Computed values

| Compound | Symmetry | Case | Method | Remark | Result |
|---|---|---|---|---|---|
| cubic PtGe₂ | No. 225 | using the PtSn₂ cell parameters | SCAN | - | D(E) averaged from about 0.2 eV below to about 0.2 eV above E_F 0.469 states/eV per atom; Fermi-surface average of v_F 7.531 10⁵ m/s |
| Ta7In | Fm-3m | on the lattice of Zr7In | MS-B86bl | doubtful: the average over energy may be far from the value at the Fermi level itself, and can even change the other way | D(E) averaged from about 0.2 eV below to about 0.2 eV above E_F 1.373 states/eV per atom |
| YMgGa | P63mc | at 4 GPa | HSE06 | - | D(E) averaged from about 0.2 eV below to about 0.2 eV above E_F 0.223 states/eV per atom |
| monoclinic RuGe₂ | No. 12 | under uniaxial strain of +1% in the [100] direction, other dimensions fixed | BLYP | - | D(E) averaged from about 0.2 eV below to about 0.2 eV above E_F 0.332 states/eV per atom; strain energy per atom 1.046 meV atom⁻¹; uniaxial stress (tension positive) 2.116 GPa |
| Sb4AlNAs4 | I-4 | +1% uniaxial strain along [110], other dimensions held | rSCAN | - | D(E) averaged from about 0.2 eV below to about 0.2 eV above E_F 0.075 states/eV per atom |
| HfPd2 | Fddd | - | BEEF-vdW | - | D(E) averaged from about 0.2 eV below to about 0.2 eV above E_F 0.339 states/eV per atom |
| HfMo2TiN2 | Pm | - | vdW-DF-cx | - | D(E) averaged from about 0.2 eV below to about 0.2 eV above E_F 0.454 states/eV per atom |
| tetragonal ZrLiAg | No. 129 | - | r²SCAN | - | D(E) averaged from about 0.2 eV below to about 0.2 eV above E_F 0.345 states/eV per atom; Drude plasma energy ħω_p averaged over directions 3.366 eV; ab-plane unscreened plasma frequency 3.324 eV; unscreened plasma frequency along c 3.450 eV; ⟨ρλ⟩ (orientational average) 24.47 10⁻¹⁶ Ω m²; basal-plane ρλ 25.70 10⁻¹⁶ Ω m² |